Within BEEF-vdW, ordered Mo0.5W1.5Ta in P2/m is found to have an E_form of -0.1 eV atom⁻¹.